DFT results

r2SCAN meta-GGA gives a neutral Se vacancy (VSe) in Hg3ZnSe4 (mercury zinc selenide) (I-42m, no. 121) (32 atoms/cell) an average outward displacement of the defect's nearest neighbors of -0.179 Å and a largest displacement magnitude among host-lattice atoms of 2.000 Å.

r2SCAN meta-GGA predicts that a neutral La vacancy in LaScPd6 (P4/mmm) (32-atom cell) has an average outward displacement of the defect's nearest neighbors of -0.098 Å and a largest displacement magnitude among host-lattice atoms of 0.180 Å.

r2SCAN meta-GGA predicts that a neutral Cu vacancy (VCu) (site 2 of 3) in Au-Cu-Sn compound AuCu6Sn5 (P-6m2, no. 187) (36 atoms/cell) has an average outward displacement of the defect's nearest neighbors of -0.056 Å and a largest displacement magnitude among host-lattice atoms of 0.112 Å.

r2SCAN meta-GGA predicts that a neutral N vacancy (site 3 of 8) in InGa6AlN8 (P3m1) (48-atom cell) has an average outward displacement of the defect's nearest neighbors of -0.053 Å and a largest displacement magnitude among host-lattice atoms of 0.055 Å.

r2SCAN meta-GGA gives a neutral Ga-on-Co antisite in Zr4CoGa (P4/mcc) (24-atom cell) an average outward displacement of the defect's nearest neighbors of 0.078 Å and a largest displacement magnitude among host-lattice atoms of 0.099 Å.

r2SCAN meta-GGA predicts that a neutral Ni antisite on the Si site (NiSi) (site 1 of 3) in Ca2Pt3NiSi4 (calcium platinum nickel silicide) (P-4m2, no. 115) (30 atoms/cell) has an average outward displacement of the defect's nearest neighbors of 0.072 Å and a largest displacement magnitude among host-lattice atoms of 0.165 Å.

HSE06 hybrid DFT gives a neutral Hf vacancy (VHf) (site 1 of 2) in Hf3SnO8 (hafnium tin oxide) (C2/m, no. 12) (36 atoms/cell) an average outward displacement of the defect's nearest neighbors of 0.100 Å and a largest displacement magnitude among host-lattice atoms of 0.293 Å.

r2SCAN meta-GGA predicts that a neutral Ta vacancy (VTa) in tantalum dioxyfluoride (Imma, no. 74) (32 atoms/cell) has an average outward displacement of the defect's nearest neighbors of -0.089 Å and a largest displacement magnitude among host-lattice atoms of 0.849 Å.

HSE06 hybrid DFT predicts that a neutral Cl vacancy (VCl) in SnNaF2Cl (P21/m, no. 11) (30 atoms/cell) has an average outward displacement of the defect's nearest neighbors of -0.004 Å and a largest displacement magnitude among host-lattice atoms of 0.779 Å.

r2SCAN meta-GGA predicts that a neutral In vacancy (VIn) (next to 4 As) in GaIn3As3Sb (Amm2, no. 38) (32 atoms/cell) has an average outward displacement of the defect's nearest neighbors of -0.243 Å and a largest displacement magnitude among host-lattice atoms of 0.301 Å.

r2SCAN meta-GGA predicts that a neutral Na vacancy (VNa) in Cs-Na-Tl-Bi compound CsNaTlBi (R3m, no. 160) (32 atoms/cell) has an average outward displacement of the defect's nearest neighbors of -0.159 Å and a largest displacement magnitude among host-lattice atoms of 0.266 Å.

r2SCAN meta-GGA gives a neutral Ca antisite on the Pd site (CaPd) in Ca-Rh-Pd compound Ca2RhPd (Fm-3m, no. 225) (32 atoms/cell) an average outward displacement of the defect's nearest neighbors of 0.166 Å and a largest displacement magnitude among host-lattice atoms of 0.166 Å.

DFT (PBEsol) gives a neutral Cu vacancy (VCu) (next to 2 Ag, 6 Co and 4 Cu) in Co-Ag-Cu compound Co3Ag2Cu3 (Cm, no. 8) (24 atoms/cell) an average outward displacement of the defect's nearest neighbors of -0.034 Å and a largest displacement magnitude among host-lattice atoms of 0.096 Å.

r2SCAN meta-GGA predicts that a neutral Ga vacancy (site 3 of 3) in Ga2Al2PAs3 (Cm) (32-atom cell) has an average outward displacement of the defect's nearest neighbors of -0.072 Å and a largest displacement magnitude among host-lattice atoms of 0.162 Å.

r2SCAN meta-GGA predicts that a neutral Cu vacancy (VCu) (site 2 of 3) in Au-Cu compound AuCu5 (Cmmm, no. 65) (36 atoms/cell) has an average outward displacement of the defect's nearest neighbors of -0.024 Å and a largest displacement magnitude among host-lattice atoms of 0.091 Å.

r2SCAN meta-GGA gives a neutral Ir vacancy (VIr) (next to 2 Ga and 10 Ir) in Ir-Ga compound Ir2Ga (P2/m, no. 10) (24 atoms/cell) an average outward displacement of the defect's nearest neighbors of -0.024 Å and a largest displacement magnitude among host-lattice atoms of 0.157 Å.

r2SCAN meta-GGA gives a neutral W antisite on the Ta site (WTa) (site 1 of 3) in Ta6WC7 (tantalum tungsten carbide) (C2/m, no. 12) (56 atoms/cell) an average outward displacement of the defect's nearest neighbors of -0.005 Å and a largest displacement magnitude among host-lattice atoms of 0.144 Å.

r2SCAN meta-GGA predicts that a neutral Te vacancy (VTe) (site 2 of 2) in Pt3SeTe5 (P31m, no. 157) (27 atoms/cell) has an average outward displacement of the defect's nearest neighbors of 0.106 Å and a largest displacement magnitude among host-lattice atoms of 0.202 Å.

HSE06 hybrid DFT gives a neutral Ge antisite on the Sn site (GeSn) in Sn2Si4C5Ge (P2, no. 3) (24 atoms/cell) an average outward displacement of the defect's nearest neighbors of -0.118 Å and a largest displacement magnitude among host-lattice atoms of 0.151 Å.

r2SCAN meta-GGA gives a neutral Ge vacancy (VGe) (site 1 of 2) in SnGe3O8 (P2/m, no. 10) (48 atoms/cell) an average outward displacement of the defect's nearest neighbors of 0.105 Å and a largest displacement magnitude among host-lattice atoms of 0.210 Å.

r2SCAN meta-GGA predicts that a neutral N vacancy (site 1 of 4) in Hf5ZrN4O6 (Cm) (32-atom cell) has an average outward displacement of the defect's nearest neighbors of 0.020 Å and a largest displacement magnitude among host-lattice atoms of 0.165 Å.

DFT (PBEsol) gives a neutral C vacancy (next to 4 Hf and 2 Zr) in HfZr4C5 (I4/mmm) (50-atom cell) an average outward displacement of the defect's nearest neighbors of 0.090 Å and a largest displacement magnitude among host-lattice atoms of 0.091 Å.

r2SCAN meta-GGA gives a neutral Ba vacancy (VBa) in BaMg2Sb2 (barium magnesium antimonide) (I4/mmm, no. 139) (45 atoms/cell) an average outward displacement of the defect's nearest neighbors of 0.020 Å and a largest displacement magnitude among host-lattice atoms of 0.129 Å.

r2SCAN meta-GGA predicts that a neutral Ag antisite on the Ca site (AgCa) in Ca-Ag-Al compound CaAgAl6 (P4/mmm, no. 123) (32 atoms/cell) has an average outward displacement of the defect's nearest neighbors of -0.039 Å and a largest displacement magnitude among host-lattice atoms of 0.211 Å.

DFT (PBEsol) gives a neutral In vacancy (VIn) in ScIn2AlN4 (scandium indium aluminum nitride) (R-3m, no. 166) (32 atoms/cell) an average outward displacement of the defect's nearest neighbors of 0.098 Å and a largest displacement magnitude among host-lattice atoms of 0.129 Å.

r2SCAN meta-GGA predicts that a neutral Sn-on-Ca antisite (site 1 of 2) in Ca2SnBiO6 (R3) (30-atom cell) has an average outward displacement of the defect's nearest neighbors of -0.259 Å and a largest displacement magnitude among host-lattice atoms of 0.508 Å.

r2SCAN meta-GGA gives a neutral As antisite on the N site (AsN) in Al2In2NAs3 (Amm2, no. 38) (32 atoms/cell) (remark: doubtful: the result may have an error that comes from the set-up or the analysis) an average outward displacement of the defect's nearest neighbors of 0.512 Å.

r2SCAN meta-GGA predicts that a neutral Mg antisite on the Zn site (MgZn) (next to 4 S) in Zn3MgS2Se2 (R3m, no. 160) (32 atoms/cell) has an average outward displacement of the defect's nearest neighbors of 0.069 Å and a largest displacement magnitude among host-lattice atoms of 0.074 Å.

r2SCAN+D3(BJ) gives a neutral Se vacancy (VSe) (site 3 of 7) in Sn3GeSSe7 (P3m1, no. 156) (48 atoms/cell) an average outward displacement of the defect's nearest neighbors of 0.153 Å and a largest displacement magnitude among host-lattice atoms of 0.155 Å.

r2SCAN meta-GGA gives a neutral Pd vacancy (VPd) in Zr-Co-Pd compound ZrCo4Pd (F-43m, no. 216) (24 atoms/cell) an average outward displacement of the defect's nearest neighbors of 0.011 Å and a largest displacement magnitude among host-lattice atoms of 0.048 Å.

DFT (PBEsol) predicts that a neutral Sb vacancy (next to 1 Al and 3 Ga) in InGa3AlSb5 (P1) (30-atom cell) has an average outward displacement of the defect's nearest neighbors of -0.603 Å and a largest displacement magnitude among host-lattice atoms of 1.234 Å.

r2SCAN meta-GGA gives a neutral Zn vacancy (VZn) in MgCdZnSe3 (magnesium cadmium zinc selenide) (P3m1, no. 156) (54 atoms/cell) an average outward displacement of the defect's nearest neighbors of 0.026 Å and a largest displacement magnitude among host-lattice atoms of 0.413 Å.